DFT results

When Hf2Fe in I4/mcm is calculated with r²SCAN + spin-orbit coupling, the orbital moments (spins along a, Fe) is 0.020 μB.